We ran MS1 on La2CrCu3P4 (P-4m2) and found that its D(E) averaged from about 0.2 eV below to about 0.2 eV above E_F is 0.239 states/eV per atom, its spin polarisation in the vicinity of the Fermi level is 1.69 % and its maximum site-projected spin moment is 3.727 Bohr magnetons.

When HfCo2NiSi5 (P3m1, no. 156) (+1.6% axial strain along [0001] at fixed cross-section) is calculated with PBEsol, the D(E) averaged from about 0.2 eV below to about 0.2 eV above E_F is 0.391 states/eV per atom, the E_strained − E_unstrained is 2.480 meV atom⁻¹ and the uniaxial stress (+ tensile, − compressive) is 3.902 GPa.

We ran LDA on Ta3Os (Pm-3n, no. 223) (+1.5% axial strain along [110] at fixed cross-section) and found that its D(E) averaged from about 0.2 eV below to about 0.2 eV above E_F is 0.604 states/eV per atom.

We ran vdW-DF-cx on AuAgBr5 (C2/m, no. 12) (remark: doubtful: it relaxed to a cell whose proportions differ from the given one's by over 8%) and found that its D(E) averaged from about 0.2 eV below to about 0.2 eV above E_F is 0.511 states/eV per atom.

We ran AM05 on D022 NbPd3 (I4/mmm, no. 139) (P = 8 GPa) and found that its D(E) averaged from about 0.2 eV below to about 0.2 eV above E_F is 0.446 states/eV per atom and its mean Fermi speed is 4.729 10⁵ m/s.

When FeAg2CuO4 (P2/m, no. 10) is calculated with TASK, the D(E) averaged from about 0.2 eV below to about 0.2 eV above E_F is 0.568 states/eV per atom, the spin polarisation in the vicinity of the Fermi level is 21.25 % and the maximum site-projected spin moment is 3.790 Bohr magnetons.

We ran PBEsol on MnCu4ZnAlGa (P4/mmm, no. 123) and found that its D(E) averaged from about 0.2 eV below to about 0.2 eV above E_F is 0.351 states/eV per atom, its spin polarisation in the vicinity of the Fermi level is -10.69 % and its maximum site-projected spin moment is 3.187 Bohr magnetons.

When hexagonal C40 TiSi2 (+2% equibiaxial strain in (10-10), other strain components zero) is calculated with HISS, the D(E) averaged from about 0.2 eV below to about 0.2 eV above E_F is 0.294 states/eV per atom, the E_strained − E_unstrained is 15.05 meV atom⁻¹ and the average in-plane stress (tensile positive) is 8.458 GPa.

We ran PBEsol on Hf2WRu3Si3 (Amm2) and found that its D(E) averaged from about 0.2 eV below to about 0.2 eV above E_F is 0.564 states/eV per atom.

We ran PBEsol on Co3Sn4 (R-3m) (on the lattice of Rh3Sn4) and found that its D(E) averaged from about 0.2 eV below to about 0.2 eV above E_F is 0.522 states/eV per atom, its spin polarisation in the vicinity of the Fermi level is 19.30 %, its polycrystalline shear modulus in the Voigt-Reuss-Hill approximation is 19.42 GPa, its modulus of elasticity (Hill average) is 53.06 GPa, its elastic stiffness constant C11 is 91.93 GPa and its elastic stiffness constant C12 is 50.71 GPa.

We ran PBEsol on PdTe2 (P-3m1, no. 164) (+3% equibiaxial strain in (10-10), other strain components zero) and found that its D(E) averaged from about 0.2 eV below to about 0.2 eV above E_F is 0.499 states/eV per atom, its mean Fermi speed is 6.060 10⁵ m/s, its E_strained − E_unstrained is 17.62 meV atom⁻¹ and its average in-plane stress (tensile positive) is 3.680 GPa.

We ran MGGAC on SbSO (I4/mmm) (at 6 GPa) and found that its D(E) averaged from about 0.2 eV below to about 0.2 eV above E_F is 0.070 states/eV per atom.

When LiIrPb2O6 (R3, no. 146) is calculated with HSE06, the D(E) averaged from about 0.2 eV below to about 0.2 eV above E_F is 0.301 states/eV per atom, the polycrystalline shear modulus in the Voigt-Reuss-Hill approximation is 46.08 GPa, the modulus of elasticity (Hill average) is 114.8 GPa, the elastic stiffness constant C11 is 184.5 GPa, the elastic stiffness constant C12 is 71.33 GPa and the elastic stiffness constant C13 is 40.77 GPa.

When Ag3InSn2 (P6/mmm, no. 191) is calculated with PBEsol, the D(E) averaged from about 0.2 eV below to about 0.2 eV above E_F is 0.348 states/eV per atom, the polycrystalline shear modulus in the Voigt-Reuss-Hill approximation is 17.22 GPa, the modulus of elasticity (Hill average) is 47.73 GPa, the elastic stiffness constant C11 is 105.0 GPa, the elastic stiffness constant C12 is 59.80 GPa and the elastic stiffness constant C13 is 51.47 GPa.

We ran mBEEF on Yb2PdPtSb2 (P-4m2) and found that its D(E) averaged from about 0.2 eV below to about 0.2 eV above E_F is 0.630 states/eV per atom.

We ran LDA on Pd3Zn (Cmmm, no. 65) (using the Pd3Au cell parameters) and found that its D(E) averaged from about 0.2 eV below to about 0.2 eV above E_F is 0.920 states/eV per atom and its mean Fermi speed is 3.714 10⁵ m/s.

We ran r²SCAN on La2In2Ge (Cmcm, no. 63) and found that its D(E) averaged from about 0.2 eV below to about 0.2 eV above E_F is 0.554 states/eV per atom.

When ZrCoNiZn (F222, no. 22) (+3% (110) biaxial strain) is calculated with LAK, the D(E) averaged from about 0.2 eV below to about 0.2 eV above E_F is 0.490 states/eV per atom and the mean Fermi speed is 3.935 10⁵ m/s.

When HfW3N2 (P4mm) is calculated with optB86b-vdW, the D(E) averaged from about 0.2 eV below to about 0.2 eV above E_F is 0.331 states/eV per atom.

When Ti2TaCu6 (P6/mmm, no. 191) is calculated with vdW-DF-cx, the D(E) averaged from about 0.2 eV below to about 0.2 eV above E_F is 0.503 states/eV per atom.

When BaEu4Y4 (I4/mmm, no. 139) is calculated with HSE06, the D(E) averaged from about 0.2 eV below to about 0.2 eV above E_F is 0.973 states/eV per atom, the spin polarisation in the vicinity of the Fermi level is 30.94 % and the maximum site-projected spin moment is 7.164 Bohr magnetons.

We ran LDA on ScCuTe2 (R-3m, no. 166) and found that its D(E) averaged from about 0.2 eV below to about 0.2 eV above E_F is 0.125 states/eV per atom.

We ran WC on PtCu5Al4 (P3m1, no. 156) (-2.4% (0001) biaxial strain) and found that its D(E) averaged from about 0.2 eV below to about 0.2 eV above E_F is 0.291 states/eV per atom.

When VTiTaGe3 (Imm2, no. 44) (P = 15 GPa) is calculated with LAK, the D(E) averaged from about 0.2 eV below to about 0.2 eV above E_F is 0.630 states/eV per atom.